{"compound": "Br4 Cl2 H2 K1 Rb7", "space_group": "Cm", "method": "HSE06", "excess enthalpy over a mechanical mixture of P2/m K4HClBr2 and P2/m Rb4HClBr2 [meV/atom]": 2.603}